DFT results

| compound | space group | functional | result |
|---|---|---|---|
| Fe₃Co₄Rh | P4/mmm | DFT-r2SCAN | bulk resistivity times mean free path along the axis where the product is largest 9.30 ×10⁻¹⁶ Ω m²; transport spin polarization 60 % |
| Ti₆CoIn₂ | P6̄2m | DFT-r2SCAN | bulk resistivity times mean free path along the axis where the product is largest 35.0 ×10⁻¹⁶ Ω m² |
| U₂VS₆ | P2₁/c | DFT-r2SCAN | bulk resistivity times mean free path along the axis where the product is largest 286 ×10⁻¹⁶ Ω m²; transport spin polarization 98 % |
| La₅Ga₃ | I4/mcm | DFT-r2SCAN | bulk resistivity times mean free path along the axis where the product is largest 33.2 ×10⁻¹⁶ Ω m²; transport spin polarization 5 % |
| BaPt3GeSb | Cmcm | DFT-r2SCAN | bulk resistivity times mean free path along the axis where the product is largest 35.5 ×10⁻¹⁶ Ω m² |
| CaRh₄B₄ | P4₂/n | DFT-r2SCAN | bulk resistivity times mean free path along the axis where the product is largest 43.7 ×10⁻¹⁶ Ω m² |
| MoCrB₃ | Cmcm | DFT-r2SCAN | bulk resistivity times mean free path along the axis where the product is largest 32.2 ×10⁻¹⁶ Ω m² |
| Na₂InPuTe₄ | P2/m | r2SCAN+rVV10 | bulk resistivity times mean free path along the axis where the product is largest 957 ×10⁻¹⁶ Ω m² |